TiCoBi (space group F-43m); WC; hole mass (harmonic mean over directions) 0.664 m_e